Simulation summary

rev-vdW-DF2 gives a neutral Ge-on-Mg antisite (site 2 of 2) in Mg2GeSiN4 (space group Pc) (32-atom cell, from the pure elements) (remark: doubtful: it includes the strain energy of another functional's geometry) an energy of formation of 4.2 eV.
PBE predicts that NaNb2O5 (space group Cmmm) has a density of states N(E) averaged over approximately EF ± 0.4 eV of 0.192 states/eV per atom.
PBE gives AlGa3BAs5 (space group R3m) a volume of 22 Å³ per atom.
RPBE gives Ta3Co8Al (space group C2/m) a density of states N(E) averaged over approximately EF ± 0.4 eV of 0.715 states/eV per atom.